## amorphous indium gallium zinc oxide with an atomic ratio of In:Ga:Zn = 4:2:3, O atom (bonded to 2 In and 1 Zn; 3.48 Å from the defect) at an O vacancy (charge +2; the missing O was bonded to 2 In, 1 Ga and 1 Zn; nearest metals In at 2.1 Å, Zn at 2.3 Å, Ga at 2.5 Å, In at 2.7 Å and In at 3.4 Å)
r2SCAN meta-GGA results
remark: not checked against measurements; a learned potential made the glass; without the cell's charged background, about 0.2 eV higher per unit of positive charge; with the core hole its sign may differ
O 1s binding energy shift in the initial-state approximation, relative to the O mean in the pristine film: -0.06 eV
initial-state O 1s core-level binding energy shift relative to the same atom in the defect-free structure: 0.13 eV

## 4H-SiC [P63mc, no. 186], Au_i center, 4H polytype, charge +2, spin 1/2, about Cs symmetry
r2SCAN on HSE06 geometries results
total spin population on the Au atoms: 0.16 electrons
total spin population on the C atoms: 0.75 electrons
total spin population on the Si atoms: 0.09 electrons

## ligand dissociation step (cyclo[C(CH2)CHCHCHCH])Rh(CHD)(ad) → cyclo[C(CH2)CHCHCHCH](ad) + Rh(CHD)(ad) on the (100) facet of Rh, chd: 1,3-cyclohexadiene
harmonic transition-state theory on optB88-vdW//rev-vdW-DF2 results
remark: the same calculation in rev-vdW-DF2 missed its lab check on barriers
300 °C reverse rate constant per site at unit coverages, log10(k/s⁻¹): 9.5

## m-HfO2, Sc_Hf–Vac_O pair, on the O site with 3 Hf neighbours at a mean 2.08 Å, net spin 0 μB at charge +1 and 1 μB at charge 0, in a metastable form at charge 0
HSE06 hybrid DFT results
remark: such energies were too low in their lab check
vertical photoluminescence energy for electron capture at charge +1: 0.37 eV
vertical optical transition energy for electron ionization at q = 0: 2.91 eV

## gas-phase protolysis Ni(CH2CHCH2)Cp + CH3CH(CH3)OH → Ni(CH3CH(CH3)O)Cp + CH3CHCH2
r2SCAN-D4//ωB97X-D3(BJ) results
remark: the same calculation in ωB97M-V missed its lab check on transition metals' reaction enthalpies
298 K reaction enthalpy: 40.3 kJ mol⁻¹

## H interstitial near the interface of fully strained Al0.5Ga0.5N on GaN(0001), 5.3 Å into the GaN from interface 1, the Ga face, (0001), of GaN against Al0.5Ga0.5N, bonded to 1 N at charge +1, bonded to 3 Ga at charge -1
HISS results
remark: one site in one model; a metastable level in HSE06; the same calculation in HSE06 missed its lab check
0/-1 CTL relative to the GaN VBM: 2.43 eV

## H2O* + F* → HF* + OH* on Mo(321) (10.8 F/nm² precoverage), 1.11 nm² cell
harmonic transition-state theory on r2SCAN+rVV10//rev-vdW-DF2 results
remark: the same calculation in rev-vdW-DF2 missed its lab check on clean surfaces' barriers
log10 of the forward rate constant in s⁻¹ at 200 °C, per site at unit coverages: 8.3
log10 of the forward rate constant in s⁻¹ at 300 °C, per site at unit coverages: 8.8
log10 of the forward rate constant in s⁻¹ at 400 °C, per site at unit coverages: 9.2
300 °C reverse rate constant per site at unit coverages, log10(k/s⁻¹): 8.4

## reaction Ru(EtCp)(dmpd)* → Ru(dmpd)* + (EtCp)* on Ru(10-15) precovered with 1.2 dmpd per nm², 1.69 nm² cell, dmpd: 2,4-dimethylpentadienyl
harmonic transition-state theory on r2SCAN+rVV10//rev-vdW-DF2 results
remark: the same calculation in rev-vdW-DF2 missed its lab check on clean surfaces' barriers; the barrier may be far too high, as the path may not begin at the reactant's lowest pose; may be too fast, as any rise to the separated fragments isn't counted
log10 of the forward rate coefficient in s⁻¹ at 200 °C: 5.3
log10 of the forward rate coefficient in s⁻¹ at 300 °C: 6.7
log10 of the forward rate coefficient in s⁻¹ at 400 °C: 7.6
log10 γ (reaction probability per gas-phase collision with the surface, no blocking by the layer, 300 °C): 0.0

## hydroxylated wurtzite ZnO(0001), with 5.6 bridging OH per nm², surface O atom (bonded to H and Zn, and to Sn of the adsorbate; 0.7 Å above the adsorbate-free surface's top heavy atom) beside the adsorbed product of the step O-H* + SnI4 → O-SnI3* + HI, coverage 0.92 per nm²
r2SCAN ΔSCF on r2SCAN+rVV10 geometries results
remark: its lab check passed, but had no case like this; the slab has an unscreened polarization field; the slab's own field lowers the top's lines by roughly 0.2 eV against the substrate's; the product may have lower forms
O 1s core ionization energy (relative to the vacuum level of the surface with no adsorbate, calibrated using one experimental peak): 535.54 eV
O 1s chemical shift referenced to the substrate's own O 1s line: 2.27 eV
initial-state contribution to the O 1s core-level shift relative to the substrate peak: 1.53 eV

## fluorinated monoclinic HfO2(-111), with 18.3 F per nm², reaction Hf(NH2)3* + F* + NH3(g) → Hf(NH2)4* + HF(g) at a top Hf atom (originally bonded to 6 F; already out on the surface, 6.3 Å from its lattice site), in a rebuilt form of the surface, 1.31 nm² cell
r2SCAN+rVV10 results
remark: not checked against measurements; the surface has many rebuilt forms, and lower ones may exist; the surface is metastable, as it has a lower form
ligand-uptake reaction energy: 1.05 eV

## a-GeO2, one He atom, at one cell's lowest site, centred 3.21 Å from the nearest atom of the undisturbed glass, closest contact He to O 3.21 Å
PBE0-D3(BJ) on r2SCAN+rVV10 geometries results
remark: not checked against measurements; a learned potential made the glass
energy of solution from the gas phase (negative if energetically favourable): -0.04 eV

## heavily doped ZnTe (F-43m) with 3.12% substitution of Te by As ([As] = 5.6×10²⁰ cm⁻³), periodic array of neutral dopants, at the undoped r2SCAN+rVV10 lattice, no spin-orbit coupling
r2SCAN meta-GGA results
remark: not checked against measurements
E_V − E_F: 0.153 eV
conduction band edge energy measured from the Fermi level: 1.958 eV

## the gas-phase ion-pair formation e⁻ + GeMe2(iPr) → GeMe(iPr)⁺ + CH3⁻ + e⁻
CCSD(T)//ωB97X-D3(BJ) results
remark: not checked against measurements
0 K thermochemical threshold energy: 9.71 eV

## Ga on Al's site near the interface of amorphous Al2O3 on amorphous InGaZn4O7, 5.1 Å into the amorphous Al2O3 from interface 2, at a site bonded to 5 O
r2SCAN meta-GGA results
remark: one site in one model; shallow levels aren't counted
equilibrium charge state over the entire bandgap of amorphous InGaZn4O7: 0.00 e

## initially bare Si(111), with adatoms and rest atoms (2×2), after adsorbing 1.3 Br per nm², removal of one surface atom as SiBr(g), 1.53 nm² cell
rev-vdW-DF2//r2SCAN+rVV10 results
remark: not checked against measurements; an upper bound
lowest removal energy found among the sites, with any ligands supplied by the surface: 5.47 eV

## amorphous Ga2O3, O atom (bonded to 3 Ga; 3.20 Å from the defect) at an O vacancy holding one H (charge -1; as H on metal; the missing O was bonded to 3 Ga; nearest metals Ga at 1.7 Å, Ga at 1.9 Å, Ga at 2.1 Å, Ga at 3.1 Å and Ga at 3.3 Å)
HSE06 on r2SCAN geometries results
remark: such values missed their lab check; a learned potential made the glass; metals trap two of the electrons; includes a lasting rearrangement of the glass
electric quadrupole coupling constant C_Q of the O-17 nucleus: 5.37 MHz

## α-cristobalite SiO2(101) with 4.9 single silanols per nm², band of the antisymmetric C-H stretch of CH3 bonded to Mo (one mode per cell) at the reacting site after the step O-MoCl4* + AlMe3 → O-MoMeCl3* + AlMe2Cl (earlier: MoCl5 binds at O-H and loses Cl as HCl), 1.6 nm² cell
r2SCAN+rVV10 results
remark: the product may have lower forms
average length of the stretching bonds: 1.089 Å
Cartesian force constant of the bonded pair projected onto the bond axis: 31.4 eV/Å²

## a-InZnO (In:Zn = 2:1), In atom (bonded to 5 O; 2.71 Å from the defect) at interstitial H (charge -1; as a hydroxyl; nearest metals Zn at 2.5 Å, Zn at 2.6 Å, In at 2.7 Å, In at 2.8 Å and In at 2.9 Å)
r2SCAN meta-GGA results
remark: not checked against measurements; a learned potential made the glass; metals trap two of the electrons, and in HSE06 such forms are almost never as stable as charge +1; includes a lasting rearrangement of the glass; without the cell's charged background, about 0.2 eV higher per unit of positive charge; with the core hole its sign may differ
In 1s binding energy shift in the initial-state approximation, relative to the In mean in the pristine film: 0.12 eV
initial-state In 1s core-level binding energy shift relative to the same atom in the defect-free structure: 0.05 eV

## conversion of HF and GeF2(OH)(SiH3) to GeF3(OH) and SiH4 in an aqueous medium, undissociated molecules at 1 mol/L in pure water, no explicit solvent
LC-ωPBE-D3(BJ)/SMD//B3LYP-D4 results
remark: checked against only a few measurements; the continuum hydrates HF too weakly
reaction free energy at 25 °C: -9.3 kJ mol⁻¹

## amorphous In-Zn oxide (In:Zn = 1:1), Zn atom (bonded to 4 O at 1.88 to 2.04 Å), defect-free, quenched sample 7
r2SCAN with semicore states results
remark: such values missed their lab check; a learned potential made the glass
C_Q (e²qQ/h) of ⁶⁷Zn: -20.5 MHz

## Ir(MeCp)(chd) adsorbed on Ir(211) precovered with 7.7 CO per nm², 1.82 nm² cell, chd: 1,3-cyclohexadiene
rev-vdW-DF2 results
remark: an adsorbate's ring lies on the surface, and has nearly left its metal
Bader net charge Q_ads: 0.03 e
change in work function due to adsorption: -0.82 eV
highest harmonic vibrational frequency of the adsorbate: 3137 cm⁻¹

## bare InP(110), band of the C-H stretch of CH3 bonded to N (the higher in wavenumber of 2 such; one mode per cell) at the reacting site after the step SiMe3(NMe2) → SiMe3* + NMe2*, 1.5 nm² cell
DFT (PBEsol) results
remark: the product may have lower forms
harmonic normal-mode frequency: 2883 cm⁻¹

## sinoite (Si2N2O), B_Si–C_N pair, charge -1, spin 1/2, about C1 symmetry, nucleus: N with 3 Si at 1.72 to 1.73 Å, 2.83 Å from the atom with the most spin
HSE06 hybrid DFT results
isotropic ¹⁴N hfcc: 7.80 MHz
nitrogen-14 anisotropic hyperfine parameter (A∥ − a)/2: 1.42 MHz
C_Q(¹⁴N): -2.07 MHz
quadrupolar asymmetry parameter η_Q: 0.07
atomic spin population (Voronoi partitioning): 0.027 electrons
s-orbital spin population in the atom's PAW sphere: 0.003 electrons

## CH4 on hydroxylated monoclinic ZrO2(001) with 7.5 bridging OH per nm², coverage 0.93 per nm², intact
r2SCAN+rVV10 results
remark: not checked against measurements
adsorption energy (negative if bound): -0.23 eV

## decomposition of adsorbed cyclic CCCH2CHCHCHCHCH2 into adsorbed cyclic CCCH2CHCHCHCHCH plus adsorbed H on θ-CuAl2(101) with Al/Cu termination
rev-vdW-DF2 results
remark: not checked against measurements
reaction energy with each species adsorbed separately: -0.15 eV

## GaSb [F-43m], recoiling Sb atom, bonded to 4 Ga, 144-atom cell at 0 K, kicked along [-0.2 -1 -0.57], 29° from pointing at a bonded neighbour, on a line that passes 1.3 Å from the Ga atom 2.3 Å ahead, one trajectory after a recoil of 14.3 eV
r2SCAN molecular dynamics results
number of surviving Ga vacancies: 1
number of surviving Sb vacancies: 0.00
number of surviving interstitials, off-site atoms and antisites: 1
number of same-species replacements: 0.00
final PKA displacement: 0.3 Å

## amorphous indium gallium zinc oxide (In:Ga:Zn = 2:1:1 in atomic ratio) with interstitial hydrogen, mean over samples
HSE06 (relaxed in HSE06) + transition-state theory with r2SCAN prefactors results
remark: a learned potential made the glass; the activation energy is too high, to judge by measurements
log10 defect diffusivity (cm²/s), 100 °C, E_F at conduction band minimum, trapping at q = -1: -18.2

## abstraction GeH4(g) + F(g) → GeH3(g) + HF(g)
PBE0-D3(BJ) on a saddle from the learned potential OrbMol-v2 results
remark: not checked against measurements; DFT didn't confirm this saddle
E_elec(TS) − E_elec(separated reactants) on the doublet surface: -4.1 kJ mol⁻¹

## amorphous indium gallium zinc oxide with an atomic ratio of In:Ga:Zn = 1:1:4, O atom (bonded to 1 In and 3 Zn; 3.39 Å from the defect) at an O vacancy (charge +2; the missing O was bonded to 4 Zn; nearest metals Zn at 1.9 Å, Zn at 2.0 Å, Zn at 2.2 Å, Zn at 2.5 Å and Zn at 3.4 Å)
r2SCAN meta-GGA results
remark: not checked against measurements; a learned potential made the glass; includes a lasting rearrangement of the glass; without the cell's charged background, about 0.2 eV higher per unit of positive charge; with the core hole its sign may differ
O 1s binding energy shift in the initial-state approximation, relative to the O mean in the pristine film: 0.20 eV
initial-state O 1s core-level binding energy shift relative to the same atom in the defect-free structure: 0.31 eV

## zircon (ZrSiO4), Mo_Si center
r2SCAN with HSE06 band edges results
zero-phonon line for electron capture in charge state +2: 3.40 eV
Franck–Condon shift for electron capture at charge +2: 1.10 eV
average phonon energy ⟨ħω⟩ for electron trapping at a defect of charge +2: 86 meV
lower bound to the Huang-Rhys S factor for electron capture at a centre in charge state +2: 12.7
classical barrier for nonradiative electron capture in the +2 charge state: 1.21 eV
full width at half maximum of the emission band at room temperature for electron capture at charge +2: 0.75 eV

## Si2 Ti1 [Fddd, no. 70], vacancy-mediated migration of iridium, starting from Ir on Si's site and a vacancy of Si, whose lowest pair has Ir moved to Ti's site, axes a < b < c
RPBE on r2SCAN geometries results
remark: not checked against measurements; activation energies built on it missed their lab check
migration barrier in all three dimensions: 1.26 eV
energy of the highest solute–vacancy exchange transition state above the lowest-energy solute–vacancy pair: 1.26 eV

## Ca- and Ta-codoped o-ZrO2 (Pca2₁), Ca at 6.25% and Ta at 12.5% of the cation sublattice, stress-free, one quasi-random Zr26Ta4Ca2O64 cell, uniform polarization reversal through the tetragonal structure
r2SCAN meta-GGA results
remark: not checked against measurements
barrier height for polarization switching: 33.1 meV per formula unit
relative energy of the reversed state (initial state = 0, dopants not redistributed): -12.1 meV per formula unit
spontaneous polarization P_s (half the switched charge along c): 49.2 μC/cm2